First-principles data

At the LAK + Boltzmann transport with a constant mean free path level, Ba (space group Im-3m) (r2SCAN structure) (remark: the same calculation in r2SCAN missed its lab check; the structure isn't fully relaxed) shows an apparent carrier conc. n$_{Hall}$ at 295 K (from magnitude of avg. R$_H$) of 1.09 ×10²² cm⁻³ and a Hall mobility per nanometre of carrier mean free path (T = 295 K) of 2.30 cm²/(V s).
According to r²SCAN, a Ga atom (with a share of the trapped electrons; neighbours O at 1.86, 1.90 and 1.98 Å; nearest metal In at 2.62 Å; 3.84 Å from the defect) at interstitial H (charge -1; as a hydroxyl; nearest metals Zn at 2.4 Å, Zn at 2.5 Å, In at 2.6 Å, In at 2.6 Å and In at 2.7 Å) in amorphous mixed oxide of indium, gallium and zinc in the atomic proportions 2:1:3 (remark: not checked against measurements; a learned potential made the glass; metals trap two of the electrons, and in HSE06 such forms are almost never as stable as charge +1; includes a lasting rearrangement of the glass; without the cell's charged background, about 0.2 eV higher per unit of positive charge; with the core hole its sign may differ) has an initial-state gallium 1s core-electron binding energy minus its mean value in the film without defects of 0.37 eV and an initial-state Ga 1s core-level binding energy shift relative to the same atom in the defect-free structure of 0.03 eV.